DFT results

Within RPBE, a (010) slab of Rb2PdAu2 (Cmce) (slab: large) (remark: relaxed again to a b axis 7% longer than its try's) is found to have an energy of hydrogen adsorption with the revised Perdew–Burke–Ernzerhof (RPBE) functional of 0.10 eV, an E_ads of CO (RPBE) of -0.84 eV and an E_ads(H) − E_ads(CO) (RPBE) of 0.93 eV.